PET-OMAD-S (machine-learned potential) run on Ta₃Ti (Fm3̄m), neutral vacancy on the titanium sublattice (V_Ti), Ti-rich case, periodic cell with 32 atoms finished: formation energy = 2.7 eV
PBE+D3(BJ) run on Sr2CaO3 (P-3m1), neutral O vacancy (next to 6 Sr), under -2.4% of biaxial strain in the (0001) plane ({111} on the underlying cubic axes), 24-atom cell, from the pure elements (remark: doubtful: it includes the strain energy of another functional's geometry) finished: formation energy = 6.8 eV
DFT (PBEsol) run on InGaO3 (R3c), neutral O interstitial, 40-atom cell, from the pure elements finished: formation energy = 2.0 eV
DFT (PBE) run on ordered Hf₀.₇₅Zr₀.₂₅S₂ (P3̄m1), neutral vacancy on the sulfur sublattice (V_S) (site 1 of 4), 36-atom supercell, elemental reference states (remark: doubtful: it includes the strain energy of another functional's geometry) finished: formation energy = 3.8 eV